Calculated properties

PBEsol predicts that InAlSn4C2 (space group P-6m2, hexagonal) has an E_form of 0.64 eV/atom.